Simulation summary

Task: estimate the r2SCAN meta-GGA result for Ca2LaSnN (P4/mmm).
Answer: elastic tensor component C11 126 GPa, elastic tensor component C12 34.5 GPa, elastic tensor component C13 33.0 GPa, elastic tensor component C33 147 GPa, elastic tensor component C44 52.2 GPa and elastic tensor component C66 60.6 GPa

Task: estimate the r2SCAN meta-GGA result for tetragonal ZrCu2Al2 (P4/nmm).
Answer: elastic tensor component C11 185 GPa, elastic tensor component C12 83.5 GPa, elastic tensor component C13 113 GPa, elastic tensor component C33 162 GPa, elastic tensor component C44 60.8 GPa and elastic tensor component C66 74.2 GPa